DFT results

Nb3Ta5N6 in C2/m | r2SCAN | elastic Debye temperature: 528.3 K
Y2AlInN4 in Cmmm | r2SCAN | hole mass (harmonic mean over directions): 0.507 m_e